Computed values

Pb₅SnSeTe₂S₃ (Pm); hybrid DFT (HSE06); alloy formation enthalpy from the Pm parent compounds SnPb₅SeTe₅ and SnPb₅SeS₅ 38.59 meV/atom